{"formula": "NbWTi2O8", "sg": "Cmmm", "case": "neutral O vacancy (next to 1 Nb, 1 Ti and 1 W), 24-atom cell, from the pure elements", "xc": "PBE", "remark": "doubtful: it includes the strain energy of another functional's geometry", "ΔEf [eV]": 5.02}
{"formula": "sodium tin oxide Na4SnO3", "sg": "#1", "case": "neutral O vacancy (site 2 of 3), 32-atom supercell, referenced to the pure elements", "xc": "LDA", "ΔEf [eV]": 4.74}
{"formula": "Pt4Ge3Si3", "sg": "P-6m2", "case": "neutral Pt interstitial, 30-atom cell, from the pure elements", "xc": "PW91", "remark": "doubtful: it includes the strain energy of another functional's geometry", "ΔEf [eV]": 1.49}
{"formula": "barium europium silicide BaEuSi4", "sg": "#164", "case": "neutral C interstitial, 24-atom supercell, referenced to the pure elements", "xc": "PBE", "ΔEf [eV]": 2.20}
{"formula": "In3Ga2As5", "sg": "Cm", "case": "neutral In vacancy (site 2 of 3), 30-atom cell, from the pure elements", "xc": "SevenNet-0 (machine-learned potential)", "ΔEf [eV]": 1.90}
{"formula": "α-quartz GeO2", "sg": "P3221", "case": "neutral Ge vacancy, 27-atom cell, Ge-rich", "xc": "PBE", "remark": "doubtful: it includes the strain energy of another functional's geometry", "ΔEf [eV]": 11.36}
{"formula": "rubidium gold selenide RbAuSe", "sg": "#63", "case": "neutral Rb-on-Au antisite, 24-atom supercell at +1.5% equibiaxial strain parallel to (001), pure elements as reservoirs", "xc": "SevenNet-0 (machine-learned potential)", "remark": "doubtful: it relaxed to a cell whose proportions differ from the given one's by over 8%", "ΔEf [eV]": -0.49}
{"formula": "Sn2S3Se", "sg": "#156", "case": "neutral Se-on-Sn antisite (next to 3 S and 3 Se), 24-atom supercell, referenced to the pure elements", "xc": "LDA", "remark": "doubtful: it includes the strain energy of another functional's geometry", "ΔEf [eV]": 1.67}